Computed values

Task: estimate the r2SCAN meta-GGA result for GaInO3 (#161) (+1.5% uniaxial strain parallel to [0001]) (remark: without LO-TO splitting).
Answer: top optical phonon 650 cm⁻¹

Task: estimate the DFT (PBEsol) result for GeSc2Se2Te2 (#44) (under 1 GPa).
Answer: calculated smallest direct gap 0.450 eV